α-cristobalite SiO2(101) surface with 4.9 single silanol groups per nm², band of the O-H stretch of hydrogen-bonded OH bonded to Hf and Si (one mode per cell) at the reacting site before the step O-HfI3* + NH3 → O-HfI2(NH2)* + HI (earlier: HfI4 binds at O-H and loses I as HI), A_cell = 1.6 nm²; rev-vdW-DF2 (remark: not checked against measurements); I_IR per cell (E ⊥ surface) 2.7 km/mol
initially bare α-MoO3(010), after adsorbing 1.5 HBr per nm², removal of one surface atom as H2O(g), 1.29 nm² cell; r2SCAN+rVV10 (remark: not checked against measurements; an upper bound; the slab may be too thin); minimum removal energy over the sites sampled, any ligands coming from the surface 0.98 eV
β-Ga2O3 (C2/m), Fe on Ga's site next to Hf on Ga's site, charge +1, spin 5/2, on the Ga site with 6 O at a mean 2.00 Å and the Ga site with 6 O at a mean 2.00 Å, about C1 symmetry, nucleus: Hf with 6 O at 2.01 to 2.15 Å, part of the defect, 3.13 Å from the atom with the most spin; DD-PBE0 on HSE06 geometries; net spin within the atom's Voronoi cell 0.001 electrons
amorphous Si3N4 with surface NH2 (4.3 nm⁻²) and NH (4.3 nm⁻²), band of the symmetric N-C stretch of CH3 bonded to N (the lower in wavenumber of 2 such; one mode per cell) at the reacting site after the step N-H* + Hf(NMe2)4 → N-Hf(NMe2)3* + HNMe2, A_cell = 1.2 nm²; PBEsol (remark: not checked against measurements; one small patch, and a learned potential made the glass; the product may have lower forms); I_IR per cell (E ⊥ surface) 0.7 km/mol
Al-terminated θ-CuAl2(110) / 7 atomic planes of N-terminated rock-salt TaN(111) / Al-terminated θ-CuAl2(110) junction, stack listed bottom to top, 3:7:3 surface unit cells, maximum strain 2.1%, twist between close-packed rows of successive crystals 17° then 17°; LAK + Landauer transport (remark: the same calculation in r2SCAN missed its lab check on sharp joins of pure metals; an idealized interface; a form of nearly equal energy has another resistance; a layer is distorted or partly rebuilt; may not be converged); RA product 18.7 fΩ m²; G/A (Landauer) 0.05035 ×10¹⁵ S/m²
gaseous Rh(MeCp)(C2H4), name: (ethylene)(methylcyclopentadienyl)rhodium; binary-encounter-Bethe (BEB) theory on G0W0 levels//ωB97X-D3(BJ) (remark: not checked against measurements); peak value of the total electron ionisation cross-section Q_ion 29.1 Å²; incident electron energy at maximum ionization cross section 70 eV
Al(CH3)F2···In(CH3)2F product complex formed by gas-phase ligand exchange between AlF3 and In(CH3)3, spin multiplicity 1; ωB97X-D3(BJ); entropy minus the summed entropies of the isolated reactants, all at 1 bar and 298 K -168.9 J/(mol K); additional inter-reactant F–In bond distance 2.23 Å; Mayer bond order for the additional inter-reactant F-In bond 0.25; Hirshfeld partial charge summed over the first reactant's atoms -0.28 e
(Zn, Ge) co-doped layered hexagonal AlN with 16.7% Zn and 16.7% Ge on the cation sites, layers held flat, zero stress, one Al32Zn8Ge8N48 special quasirandom structure (SQS); LDA (remark: not checked against measurements); unit-cell edge length a 3.286 Å; cell length c 4.272 Å